Compound & Space group & Case & Theory & Remark & Result \\
\hline
Zr3Ni4Si2Ge2 & Cm & - & DFT-PBEsol & - & calculated band gap 0.00 eV \\
ZnCN2 & R-3m & (10-10) surface, 9.3 Å film & DFT-HSE06 & - & mean distance to the nearest neighbour 1.410 Å; distance between the film's outermost nuclei 9.058 Å; shortest distance between two atoms 1.184 Å \\
CdHg2STe2 & Cmc21 & - & DFT-PBEsol & - & bulk modulus 47 GPa \\
Ta3Ni2 & I4/mmm, No. 139 & neutral Ta-on-Ni antisite defect, 25-atom cell, Ta-rich & MS1 & doubtful: it includes the strain energy of another functional's geometry & defect formation energy 0.89 eV \\
Mg2CdTe3 & Cc & (010) surface, 20.5 Å film & r2SCAN+D3(BJ)-ATM & - & ionization potential 5.98 eV \\
C15 NbCr2 & Fd-3m & Ru substituting for Cr, 1 in 16 & r2SCAN+rVV10 & - & substitution energy -0.43 eV \\
Ba3PAs & Cmmm & Sn substituting for As (4-fold site), 1 in 6 & PET-OMat-S (machine-learned potential) & - & substitution energy 1.42 eV \\
Ru2Ni3Cu2 & R-3m & (11-20) surface, 5.2 Å film & DFT-r2SCAN & - & surface energy 2.35 J/m² \\
SnGe8Si3 & P3m1, No. 156 & substitutional P on the Ge site (site 1 of 8), 1 in 32 & WC & doubtful & net spin moment of the cell 0.000 μB; largest spin moment on one atom 0.000 μB \\
SrPdRuGe2 & I-4m2, No. 119 & (100) facet, 4.2 Å film & r2SCAN+SOC & doubtful: it includes the strain energy of another functional's geometry & surface energy 1.33 J/m² \\
TaNbC2 & P-6m2 & neutral N interstitial, 32-atom cell & r2SCAN+SOC & - & density of states within about 0.4 eV of the Fermi level 0.328 states/eV per atom \\
HgZn3Se3Te & P3m1, No. 156 & neutral O interstitial, 32-atom cell & DFT-HSE06 & - & calculated gap between filled and empty levels 0.000 eV \\
BaCaPb & Pnma, No. 62 & (100) facet, 8.8 Å film & DFT-r2SCAN & - & mean distance to the nearest neighbour 3.294 Å; distance between the film's outermost nuclei 7.977 Å; shortest distance between two atoms 3.075 Å \\
LaY2Sc3O9 & Cm, No. 8 & - & DFT-r2SCAN & - & energy of formation -3.77 eV per atom \\
RhTe6Cl3 & R-3c, No. 167 & neutral Cl self-interstitial, 40-atom cell, from the pure elements & rVV10 & - & defect formation energy -0.28 eV \\
Hf2ZrVS8 & P2/m, No. 10 & substitutional N on the S site (next to 2 Hf and 1 V), 1 in 16 & r2SCAN+D3(BJ) & - & lattice constant a 6.189 Å; lattice constant b 3.549 Å; lattice constant c 11.54 Å; mean distance from the doped site to its 3 nearest neighbours 2.041 Å; change in volume per atom -0.831 % \\
UIrSi3 & I4mm, No. 107 & (100) facet, 4.1 Å film & MS0 & - & density of states within about 0.2 eV of the Fermi level 0.666 states/eV per atom; spin polarisation near the Fermi level 51.59 %; largest spin moment on one atom 2.243 μB \\
Mg5Ta3N8 & R-3m & - & DFT (LDA) & - & density of states within about 0.4 eV of the Fermi level 0.152 states/eV per atom \\
UNi4Zn & F-43m & - & LDA+SOC & - & density of states within about 0.4 eV of the Fermi level 1.285 states/eV per atom \\
Ga4SiGeTe2 & I-4 & - & DFT-PBEsol & - & hole mass (harmonic mean over directions) 0.090 m_e; shear modulus (Hill average) 30.61 GPa; Young's modulus (Hill average) 77.38 GPa; highest zone-centre vibration of the computed cell 387.4 cm⁻¹; energy of mixing from Ga2GeTe and Ga2SiTe in the I-42d structure 0.379 meV/atom; Poisson's ratio (Hill average) 0.264 \\
Ag5Cu2 & C2/m, No. 12 & (100) facet, 9.5 Å film & N12 & doubtful: it includes the strain energy of another functional's geometry & surface energy 1.17 J/m² \\
In2MnZr2S6 & C2/m, No. 12 & substitutional Cd on the In site, 1 in 6 & r2SCAN+rVV10 & not the ground state; doubtful: it includes the strain energy of another functional's geometry & substitution energy 0.63 eV \\
Hf2ZrIn3 & Cmmm, No. 65 & - & SOGGA & - & density of states within about 0.2 eV of the Fermi level 0.673 states/eV per atom \\
TaNb2Mo3 & Pmma, No. 51 & (100) facet, 9.1 Å film & HSE12s+SOC & doubtful & density of states within about 0.2 eV of the Fermi level 0.688 states/eV per atom \\